CCSD(T)//ωB97X-D3(BJ) gives the CoF⁻ + H dissociation channel of electron attachment to an isolated CoHF molecule (remark: not checked against measurements) a thermochemical threshold at 0 K of 1.47 eV.
CCSD(T)//ωB97X-D3(BJ) gives the gas-phase dissociative ionization e⁻ + GeHEt2 → GeHEt⁺ + C2H5 + 2 e⁻ (remark: not checked against measurements) a thermochemical threshold at 0 K of 10.26 eV.
r2SCAN-D4//ωB97X-D3(BJ) gives the gas-phase dissociative electron attachment e⁻ + In(iPr)3 → In(iPr)2 + iPr⁻ (remark: not checked against measurements) a thermochemical threshold at 0 K of 2.27 eV.
r2SCAN-D4//ωB97X-D3(BJ) gives gas-phase negative ion formation via e⁻ + SeOF → SeO + F⁻ (remark: not checked against measurements) a thermochemical threshold at 0 K of 0.16 eV.
r2SCAN-D4//ωB97X-D3(BJ) gives the BCl(O$_{2}$CH)⁻ + Cl dissociation channel of electron attachment to an isolated BCl$_{2}$(O$_{2}$CH) molecule (remark: not checked against measurements) a thermochemical threshold at 0 K of 3.20 eV.
PBE0-D3(BJ)//ωB97X-D3(BJ) predicts that the gas-phase ion-pair formation e⁻ + ZnMe(SiCl3) → Zn(SiCl3)⁺ + CH3⁻ + e⁻ (remark: not checked against measurements) has a thermochemical threshold at 0 K of 10.27 eV.
ωB97M-V//ωB97X-D3(BJ) gives gas-phase formation of the bare Fe⁺ ion via e⁻ + Fe(PF$_{3}$) → Fe⁺ + PF$_{3}$ + 2e⁻ (remark: not checked against measurements; a ground state's spin is unsure) a thermochemical threshold at 0 K of 7.84 eV.
r2SCAN-D4//ωB97X-D3(BJ) predicts that the gas-phase dissociative electron attachment e⁻ + HNCO → NCO⁻ + H (parent molecule: isocyanic acid) (remark: not checked against measurements) has a thermochemical threshold at 0 K of 1.26 eV.
r2SCAN-D4//ωB97X-D3(BJ) gives the gas-phase dissociative electron attachment e⁻ + HfCp2Cl2 → HfCpCl2⁻ + Cp (remark: not checked against measurements; a ground state's spin is unsure) a thermochemical threshold at 0 K of 3.05 eV.
B2GP-PLYP-D3(BJ)//ωB97X-D3(BJ) gives the gas-phase dissociative ionization e⁻ + Pd(allyl)(NH2) → Pd(NH2)⁺ + allyl + 2 e⁻ (remark: not checked against measurements) a thermochemical threshold at 0 K of 10.89 eV.
r2SCAN-D4//ωB97X-D3(BJ) predicts that the gas-phase dissociative electron attachment e⁻ + Al(SiH3)Cl → Al(SiH3)⁻ + Cl (remark: not checked against measurements) has a thermochemical threshold at 0 K of 3.19 eV.
r2SCAN-D4//ωB97X-D3(BJ) gives the process AuF$_{2}$(g) + e⁻ → AuF(g) + F⁺(g) + 2e⁻ (remark: not checked against measurements; includes a large, rough spin-orbit shift) a thermochemical threshold at 0 K of 21.13 eV.
ωB97M-V//ωB97X-D3(BJ) predicts that the gas-phase ion-pair formation e⁻ + IrCp(PF3) → Ir(PF3)⁺ + Cp⁻ + e⁻ (remark: not checked against measurements; a ground state's spin is unsure) has a thermochemical threshold at 0 K of 9.66 eV.
PBE0-D3(BJ)//ωB97X-D3(BJ) predicts that the gas-phase dissociative ionization e⁻ + InCl(NMe2)2 → InCl(NMe2)⁺ (as loosely held pieces) + NMe2 + 2 e⁻ (remark: not checked against measurements) has a thermochemical threshold at 0 K of 7.44 eV.
r2SCAN-D4//ωB97X-D3(BJ) predicts that the reaction Mo(CF$_{3}$)F$_{5}$(g) + e⁻ → MoF$_{5}$⁻(g) + CF$_{3}$⁺(g) + e⁻ (remark: not checked against measurements) has a thermochemical threshold at 0 K of 7.41 eV.
PBE0-D3(BJ)//ωB97X-D3(BJ) gives the gas-phase dissociative ionization e⁻ + InH2(OMe) → InH(OMe)⁺ + H + 2 e⁻ (remark: not checked against measurements) a thermochemical threshold at 0 K of 9.81 eV.